First-principles data

With HSE06 hybrid DFT, we obtain for La(CN2)Cl (P21/m) a calculated minimum direct energy gap of 5.06 eV.
Calculations on LuFe5Al7 (Imm2) with r2SCAN meta-GGA yield a mass per unit volume of 5.76 g/cm3, a ΔE vs. competing phases of -3 meV/atom, a cohesive energy of the solid of 4.42 eV/atom and a total density of states (TDOS) at EF of 0.35 per eV per atom.
Calculations on Mg6O6S (P2) with r²SCAN+rVV10 yield an incompressibility of 88 GPa.
Calculations on LiCuZr2S4 (P2/m) with DFT (PBEsol) yield a mean atomic volume of 16.4 Å³ per atom.